Computed values

Q: What does r²SCAN give for a (110)-oriented MgIr₂In surface [No. 225] (8.9 Å film)?
A: The mean distance to the closest neighbouring atom is 2.682 Å, the distance between the top and bottom atomic planes of the slab is 7.270 Å and the shortest interatomic contact is 2.616 Å.

Q: What does BEEF-vdW give for Nb₁₀PtAu [No. 2]?
A: The near-Fermi-level density of states (DOS, window half-width ≈ 0.4 eV) is 0.921 states/eV per atom.

Task: estimate the GGA-PBEsol result for Mg₂Pd₃Zn [No. 123].
Answer: near-Fermi-level density of states (DOS, window half-width ≈ 0.2 eV) 0.262 states/eV per atom, isotropic shear modulus μ (Hill approximation) 52.90 GPa, aggregate Young's modulus Y (VRH) 138.6 GPa, C11 192.1 GPa, C12 72.70 GPa and C13 105.0 GPa

Q: What does r²SCAN give for a (110)-oriented thortveitite-type Mn₂As₂O₇ surface (5.2 Å film) (remark: not the ground state)?
A: The EA is 4.3 eV.

Task: estimate the r²SCAN result for K substituting for Ba in BaPtBi3 [P1] (1 in 6).
Answer: substitution energy E_sub 1.4 eV

Q: What does GGA-PBEsol give for Rh₈FeCo [No. 65]?
A: The ρ is 11.99 g/cm³, the mean distance to the closest neighbouring atom is 2.599 Å, the lattice parameter a is 3.757 Å, the unit-cell edge length b is 18.40 Å, the c-axis length is 3.757 Å and the mean bond length at the Co site for 12-fold coordination is 2.593 Å.

Task: estimate the r2SCAN+SOC result for a Pt substitutional on Pd (PtPd) (next to 2 Cu, 3 In and 7 Pd) in Pd₄CuIn [No. 12] (1 in 24) (remark: doubtful: it includes the strain energy of another functional's geometry).
Answer: substitution energy E_sub 0.1 eV

Task: estimate the MACE-MPA-0 (machine-learned potential) result for Zn substituting for Al (site 2 of 2) in V12Al3Ge [Pmmm] (1 in 6).
Answer: substitution energy E_sub 0.6 eV